{"compound": "tetragonal LaAgMgAl4", "space_group": "P4/mmm", "method": "SOGGA", "ΔHf [eV atom⁻¹]": -0.15}
{"compound": "orthorhombic Mn2CoRu3Sn2", "space_group": "Fmmm", "method": "DFT-PBEsol", "ΔHf [eV atom⁻¹]": 0.00}
{"compound": "HgPb3S2Se2", "space_group": "Pmm2", "method": "vdW-DF2", "ΔHf [eV atom⁻¹]": -0.49}
{"compound": "hexagonal CuGeNS", "space_group": "P63mc", "method": "BEEF-vdW", "ΔHf [eV atom⁻¹]": 0.64}